Computed values

RbTl2IrBr6 (space group Pmmn, No. 59) | r²SCAN+rVV10 | mean Rb Bader volume 28.7 Å³ | mean Tl Bader volume 33.5 Å³ | mean Ir Bader volume 16.1 Å³ | mean Br Bader volume 34.5 Å³
VWAl (space group Cmcm, No. 63) | r2SCAN meta-GGA | mean V Bader volume 10.8 Å³ | mean W Bader volume 21.4 Å³ | mean Al Bader volume 11.3 Å³
Ca3Pd2Sb4 (space group C2/m, No. 12) | r²SCAN+rVV10 | mean Ca Bader volume 14.7 Å³ | mean Pd Bader volume 21.4 Å³ | mean Sb Bader volume 34.2 Å³
Ti2Nb4C3S3 (space group C2/c, No. 15) | r2SCAN meta-GGA | mean Ti Bader volume 8.8 Å³ | mean Nb Bader volume 12.2 Å³ | mean C Bader volume 12.2 Å³ | mean S Bader volume 19.2 Å³
CaAl2GeO6 (space group R-3, No. 148) | r2SCAN meta-GGA | mean Ca Bader volume 13.1 Å³ | mean Al Bader volume 3.2 Å³ | mean Ge Bader volume 6.1 Å³ | mean O Bader volume 14.8 Å³
wurtzite-stannite Ag2HgSnSe4 | r²SCAN+rVV10 | mean Ag Bader volume 23.8 Å³ | mean Hg Bader volume 26.8 Å³ | mean Sn Bader volume 21.7 Å³ | mean Se Bader volume 31.2 Å³
BaIr2GaGe (space group P4/nmm) | r2SCAN meta-GGA | mean Ba Bader volume 22.7 Å³ | mean Ir Bader volume 23.4 Å³ | mean Ga Bader volume 14.1 Å³ | mean Ge Bader volume 15.7 Å³
MgZr2Co3 (space group P4/mmm, No. 123) | r2SCAN meta-GGA | mean Mg Bader volume 5.8 Å³ | mean Zr Bader volume 14.3 Å³ | mean Co Bader volume 20.3 Å³
Sc2ZrFe (space group Cmcm, No. 63) | r2SCAN meta-GGA | mean Sc Bader volume 13.8 Å³ | mean Zr Bader volume 26.9 Å³ | mean Fe Bader volume 27.6 Å³
CaY2Mg5 (space group I4/mmm) | r2SCAN meta-GGA | mean Ca Bader volume 17.0 Å³ | mean Y Bader volume 24.6 Å³ | mean Mg Bader volume 30.0 Å³
Sc5IrAu4 (space group P4/mmm) | r2SCAN meta-GGA | mean Sc Bader volume 10.7 Å³ | mean Ir Bader volume 26.1 Å³ | mean Au Bader volume 27.1 Å³
Mg(VO)4(PO4)4 (space group P1, No. 1) | r²SCAN+U | mean Mg Bader volume 5.0 Å³ | mean V Bader volume 6.8 Å³ | mean P Bader volume 2.8 Å³ | mean O Bader volume 14.6 Å³
CaAu6Zn (space group P4/mmm, No. 123) | r2SCAN meta-GGA | mean Ca Bader volume 13.8 Å³ | mean Au Bader volume 22.6 Å³ | mean Zn Bader volume 11.6 Å³
La2Pd6Zn (space group P-3m1, No. 164) | r2SCAN meta-GGA | mean La Bader volume 20.2 Å³ | mean Pd Bader volume 19.5 Å³ | mean Zn Bader volume 13.0 Å³
InHfF5 (space group P2_1/c, No. 14) | r2SCAN meta-GGA | mean In Bader volume 28.9 Å³ | mean Hf Bader volume 9.2 Å³ | mean F Bader volume 13.3 Å³
La3Ni2Rh4 (space group P-1, No. 2) | r2SCAN meta-GGA | mean La Bader volume 19.3 Å³ | mean Ni Bader volume 14.2 Å³ | mean Rh Bader volume 18.5 Å³